formula; symmetry; case; theory; remark; result
stannite Cu2ZnSiS4; I-42m; Cu on the Zn site; r²SCAN with HSE06 band edges; -; "acceptor ionization energy (0/-1) 0.80 eV; acceptor level (0/-1) below Ec 1.74 eV"
2H-WS2; P63/mmc; N on S's site next to a vacancy of W; hybrid DFT (HSE06); -; "acceptor ionization energy (0/-1) 0.20 eV; acceptor level (0/-1) below Ec 1.31 eV; double acceptor level (-1/-2) above Ev 0.79 eV; double acceptor level (-1/-2) below Ec 0.72 eV"
trigonal SrMg2Bi2; P-3m1; interstitial H; hybrid DFT (HSE06); -; "transition level (+1/-1) above Ev 0.22 eV; transition level (+1/-1) below Ec 0.91 eV"
CsOH; Pnma; Cs vacancy; hybrid DFT (HSE06); further charges may be stable; "acceptor ionization energy (0/-1) 0.88 eV; acceptor level (0/-1) below Ec 4.54 eV"